Simulation summary

Q: What does r2SCAN meta-GGA give for a germanium substitutional on indium (site 2 of 2) in In₂GaAl₃P₆ (Pm) (1 of 4 replaced)?
A: The a is 6.894 Å, the lattice constant b is 3.935 Å, the lattice parameter c is 9.649 Å, the average distance from the impurity site to the 4 nearest atoms is 2.438 Å and the relative change in mean atomic volume is -1.304 %.

Q: What does MACE-MPA-0 (machine-learned potential) give for a neutral Fe interstitial in rock-salt InAs (Fm-3m) (32-atom cell, In-rich)?
A: The energy of formation is -0.42 eV.

Task: estimate the GGA-PBEsol result for Mg₃Pd₄Al₂ (101̄0) (P3̄m1) (11.3 Å thick film).
Answer: density of states N(E) averaged over approximately EF ± 0.2 eV 0.371 states/eV per atom

Q: What does vdW-DF3-opt2 give for Au₃Sn₂Ge₂ (001) (C2/m) (18.7 Å thick film) (remark: doubtful: it includes the strain energy of another functional's geometry)?
A: The surface energy per unit area is 0.98 J m-2.

Q: What does mBEEF give for a neutral As vacancy (site 1 of 3) in Ta2Nb4As3P3 (Imm2) (48-atom cell)?
A: The density of states N(E) averaged over approximately EF ± 0.4 eV is 0.300 states/eV per atom.

Task: estimate the PET-MAD-S 1.6 (machine-learned potential) result for Na3Pb2Cl8 (P-1).
Answer: Debye temperature ΘD from the average sound velocity 157.8 K

Task: estimate the SevenNet-0 (machine-learned potential) result for Ca₃Hf₂SnN₆ (C2/m).
Answer: average volume per atom 13.3 Å3/atom

Task: estimate the DFT-LDA result for In₂AlAs₃ (010) (Imm2) (6.3 Å thick film).
Answer: ionisation energy 5.21 eV

Q: What does r2SCAN meta-GGA give for an arsenic substitutional on silicon in SrRh₂SiGe (Cmme) (1 of 6 replaced)?
A: The ΔE_sub is 0.20 eV.

Task: estimate the GGA-PBEsol result for a neutral antimony interstitial in Zr₃Pd₄Sb₄ (I4̄2m) (33-atom supercell, elemental reference states).
Answer: energy of formation 1.72 eV

Task: estimate the HSE06 hybrid DFT result for HfNbNi₂Si₄ (P4mm) (remark: doubtful).
Answer: average volume per atom 14.2 Å3/atom

Q: What does GGA-PBEsol give for RuNi3Si2 (Pmc21)?
A: The average volume per atom is 11.4 Å3/atom.

Task: estimate the HSE06 hybrid DFT result for a sheet of OsTlOCl₄ (C2/m) (2-layer slab).
Answer: density of states N(E) averaged over approximately EF ± 0.2 eV 0.324 states/eV per atom

Task: estimate the HISS result for Cs₄RuO₄ (010) (C2/m) (9.9 Å thick film).
Answer: net magnetization 0.22 μB/atom

Q: What does vdW-DF2 give for Si substituting for Ga (site 1 of 2) in Ga2AlN3 (P31m) (1 in 12) (remark: doubtful: it includes the strain energy of another functional's geometry)?
A: The ΔE_sub is 0.36 eV.

Task: estimate the r2SCAN meta-GGA result for LaPdCuGa (112̄0) (R3m) (6.5 Å thick film).
Answer: surface energy per unit area 1.15 J m-2